Calculated properties

## tetragonal Ag2Sr5O8 (I4/mmm, No. 139)
r2SCAN results
shear modulus: 40 GPa
elastic modulus (E): 106 GPa

## cubic mercury indium sulfide (Fd-3m, No. 227)
r²SCAN+rVV10 results
shear modulus: 22 GPa
elastic modulus (E): 61 GPa